Simulation summary

At the r2SCAN level, Se substituting for Sn in antiperovskite Sr3SnO (Pm-3m) (1 in 8) shows a length of lattice vector a of 5.132 angstrom, an average bond length at the dopant site (12 nearest neighbors) of 3.689 angstrom and a ΔV/V (per-atom volumes) of -0.915 %.